DFT results

1. Pd2AsTe in P-6m2, (11-20) surface, 9.9 Å film: HSE06 work function Φ 4.92 eV
2. (100) intermetallic CaNi₂Ga₂ surface in I4/mmm, 8.1 Å thick film: rMS-RPBEl work function Φ 3.72 eV
3. Ir2In3, (0001) film, about 11 Å thick, with Ga for the outermost In: PBEsol work function Φ 4.89 eV
4. TaW2S3Se3 in Cm, sheet, 1 layer: HSE06+D3(BJ) (remark: doubtful) work function Φ 5.39 eV
5. (110) intermetallic Ag₂Al surface in P4/nmm, 8.1 Å thick film: PBEsol work function Φ 4.39 eV
6. (101) intermetallic La₂Ni₂Ag surface in P4/mbm, 6.8 Å thick film: PBEsol work function Φ 2.84 eV
7. (100) intermetallic La₂Rh₂In surface in P4/mbm, 11.4 Å thick film: HSE06 work function Φ 2.46 eV
8. (101̄0) intermetallic Ag₅Cu₄ surface in P31m, 12.4 Å thick film: r2SCAN+D3(BJ) work function Φ 4.06 eV